Computed values

r2SCAN predicts that amorphous quaternary In-Ga-Zn-O oxide, In:Ga:Zn = 1:1:4 by atom count (remark: a learned potential made the glass) has a percentage of Zn atoms with coordination number 3 of 1 %, a percentage of Zn atoms with coordination number 4 of 85 %, a percentage of Zn atoms with coordination number 5 of 14 % and a percentage of Zn atoms with coordination number 6 of 0 %. r2SCAN predicts that amorphous InGaZnO4 (remark: a learned potential made the glass) has a percentage of Zn atoms with coordination number 3 of 2 %, a percentage of Zn atoms with coordination number 4 of 71 %, a percentage of Zn atoms with coordination number 5 of 25 % and a percentage of Zn atoms with coordination number 6 of 2 %. r2SCAN predicts that amorphous In-Ga-Zn oxide (In:Ga:Zn = 3:1:1) (remark: a learned potential made the glass) has a percentage of Zn atoms with coordination number 3 of 4 %, a percentage of Zn atoms with coordination number 4 of 75 %, a percentage of Zn atoms with coordination number 5 of 20 % and a percentage of Zn atoms with coordination number 6 of 1 %. r2SCAN gives amorphous In-Zn-O (In:Zn = 1:3) (remark: a learned potential made the glass) a percentage of Zn atoms with coordination number 3 of 2 %, a percentage of Zn atoms with coordination number 4 of 83 %, a percentage of Zn atoms with coordination number 5 of 14 % and a percentage of Zn atoms with coordination number 6 of 0 %.